Computed values

Task: estimate the DFT-PBE result for Li2AgBi (Fm-3m).
Answer: E_form -0.36 eV per atom

Task: estimate the DFT-PBE result for Nb3O8V (#10) (-4.5% isotropic strain within the (001) plane).
Answer: magnetic moment per atom 0.18 μ_B/atom

Q: What does hybrid DFT (HSE06) give for Ag5Li3O4 (#12) (in the In3Ag5O4 lattice)?
A: The calculated Eg (direct) is 1.670 eV.

Q: What does DFT-PBEsol give for BaO9Sr2Ti3 (#164) (+2.25% (0001) biaxial strain, out-of-plane dimension fixed)?
A: The energy relative to the unstrained structure is 15.32 meV atom⁻¹ and the direction-averaged in-plane stress σip (positive for tension) is 8.992 GPa.

Task: estimate the DFT-PBEsol result for GeSi3C3Sn (P3m1) (at 12 GPa).
Answer: electronic DOS in a window of about ±0.2 eV centered on the Fermi energy 0.186 states/eV per atom

Task: estimate the SevenNet-0 (machine-learned potential) result for AgAlO6Ti2 (#123) (remark: without LO-TO splitting).
Answer: highest phonon wavenumber at q = 0 (without LO–TO splitting) 823 cm-1

Q: What does DFT-PBEsol give for ordered Mg0.5Cd0.5GaAlO4 (#44) (+2% strain applied along the [100] axis)?
A: The cell volume per atom is 10.6 Å^3/atom.

Task: estimate the DFT-PBE result for Ge4SiSn (#44) (+2% isotropic strain within the (001) plane).
Answer: direction-averaged in-plane stress σip (positive for tension) 1.944 GPa